Simulation summary

Task: estimate the r2SCAN+rVV10 result for the reaction [C4H9S]* + SiH3(NSi2H6) → NSi2H6* + [C4H9S]SiH3 at a full inhibitor layer of butanethiol (bound by BuSH → C4H9S* + ½ H2; 5.6 per nm²) on bare TiN(100) surface (cell footprint 1.78 nm²) (remark: not checked against measurements; from a constrained structure, not a true saddle; the reference layer relaxed to a lower form).
Answer: energy of the transition state with respect to the separated reactants 4.24 eV and E$_{a}$ from the adsorbed state 4.56 eV

Q: What does transition-state theory on optB88-vdW//r2SCAN+rVV10 give for the reaction [C2H3O2]* + HfCpCl3 → Cl* + [C2H3O2]Hf(C5H5)Cl2* (HfCpCl3 = trichloro(cyclopentadienyl)hafnium) at a full inhibitor layer of acetic acid (bound by AcOH + OH* → C2H3O2* + H2O; 6.7 per nm²), less one molecule per cell, on amorphous HfO2 with 6.7 OH per nm² (1.19 nm² cell, gas at 10 Pa) (remark: not checked against measurements; an unconfirmed saddle; one patch of a glass that a learned potential made; other bonds change too; the product can fall back, so it assumes a further step that takes 1 s; with estimated vibrations)?
A: The log10 of the net rate per site in s⁻¹ at 150 °C, ignoring competing reactions is -10.7, the log10 of the net rate per site in s⁻¹ at 250 °C, ignoring competing reactions is -11.1 and the log10 of the net rate per site in s⁻¹ at 350 °C, ignoring competing reactions is -11.7.

Task: estimate the r2SCAN+rVV10 result for the reaction O-H* + RuCpEt(CO)2 → O-RuEt(CO)2* + CpH (RuCpEt(CO)2 = dicarbonyl(cyclopentadienyl)(ethyl)ruthenium) at a full inhibitor layer of acetic acid (bound by AcOH + OH* → C2H3O2* + H2O; 3.4 per nm²) on a-SiO$_{2}$ with a surface OH coverage of 4.1 per nm² (cell footprint 1.45 nm²) (remark: one patch of a glass that a learned potential made; the slab has a lower form).
Answer: H–C distance of the forming or breaking bond in the activated complex 1.39 angstrom, Ru–O distance of the forming or breaking bond in the activated complex 2.52 angstrom, O–H distance of the forming or breaking bond in the activated complex 1.26 angstrom, TS Ru–C distance (reacting, shortest of 5) 2.49 angstrom and TS Ru–C distance (reacting, longest of 5) 3.56 angstrom